Mn$_{2}$FeO$_{6}$ (P1) | r2SCAN+U | net moment: 0.1 μB/atom
Th$_{2}$Fe$_{15}$Be$_{2}$ (R$\bar{3}$m) | the learned potential PET-OMATPES, at its own relaxed structure and not DFT's | volume in a learned potential, at its own relaxed structure: 13.85 Å³ per atom | formation energy in a learned potential, at its own relaxed structures: 0.068 eV per atom | energy above rivals in a learned potential, at its own relaxed structures: 104 meV per atom